Within optPBE-vdW, Sr6SnSiO2 (Fm-3m) (remark: doubtful: the cell and its end members may not have kept one structure) is found to have an enthalpy of mixing ΔH_mix from the Pm-3m end members Sr3SnO and Sr3SiO of 4.283 meV/atom.